Simulation summary

Formula, System, Method, Remark, Result
low-density amorphous InGaZnO4 (5.24 g/cm³), "O atom (bonded to 1 In, 1 Ga and 1 Zn at 1.89 to 2.05 Å), defect-free, melt-quenched sample 4", LAK on r2SCAN geometries, such values missed their lab check; a learned potential made the glass, quadrupole coupling C_Q of ¹⁷O 4.43 MHz
amorphous Si3N4 with 4.3 NH2 and 4.3 NH per nm², "tricarbonyl(trimethylenemethane)ruthenium adsorbed on a full inhibitor layer of HCOOH (bound by HCOOH + NH2* → CHO2* + NH3; 4.3 per nm²), 1.16 nm² cell, gas at 10 Pa", transition-state theory on HSE06-D3(BJ)//r2SCAN+rVV10, not checked against measurements; one patch of a glass that a learned potential made; the slab has a lower form; with estimated vibrations, "log10 of the equilibrium fractional coverage by the intact molecule, ignoring reactions (250 °C) -8.2"